DFT results

[RPBE ΔSCF on r2SCAN+rVV10 geometries] adsorbate-free Ir(111), C atom (in C3NiO3; bonded to O and Ni, and to Ir of the surface; one of 2 alike) of the adsorbed product of the step Ni(CO)4 → Ni(CO)3* + CO*, coverage 0.98 per nm² (remark: its lab check passed, but had no case like this; the product may have lower forms): binding energy of the C 1s photoemission line (zero at the Fermi level, calibrated using one measured line) = 285.72 eV